DFT results

Crystal & Case & Functional & Remark & Result \\
\hline
surface-bound CH$_3$C(CH$_2$)NCHC on silicon-terminated CoSi$_2$(111) & - & rev-vdW-DF2 & this method missed its lab check & formation energy (against CH4(g), NH3(g) and H2(g)) 5.84 eV \\
F on O's site in amorphous In-Ga-Zn oxide (In:Ga:Zn = 2:1:1) & at an O site originally bonded to In at 2.10 Å, In at 2.17 Å, In at 2.19 Å, In at 2.38 Å, Fermi level at the conduction band minimum, against ½F2 and ½O2 & DD-PBE0 & a learned potential made the glass; not checked against measurements; one site in one model & formation energy (charge +1) -0.30 eV \\
CH2CHCO adsorbed on Ru(0001) & - & optB88-vdW//rev-vdW-DF2 & the same calculation in rev-vdW-DF2 missed its lab check; some starts fell apart, so it may be short-lived & formation energy (against CH4(g), H2O(g) and H2(g)) 2.52 eV \\
Al/Co-terminated CoAl(110) with adsorbed CCHCHCHC & - & RPBE//rev-vdW-DF2 & the same calculation in rev-vdW-DF2 missed its lab check & formation energy (against CH4(g) and H2(g)) 6.06 eV \\